Computed values

[PBEsol ΔSCF on r²SCAN+rVV10 geometries] bare InAs(110), surface As atom (bonded to 3 In, and to Al of the adsorbate; 0.2 Å below the adsorbate-free surface's top heavy atom; one of 2 alike) beside the adsorbed product of the step AlMe3 → AlMe2* + Me*, coverage 0.64 per nm² (remark: its lab check passed, but had no case like this; its calibration, in a metal, may not carry over; the product may have lower forms): As 3d5/2 binding energy (referenced to the vacuum level of the adsorbate-free surface, calibrated to one measured line) = 45.42 eV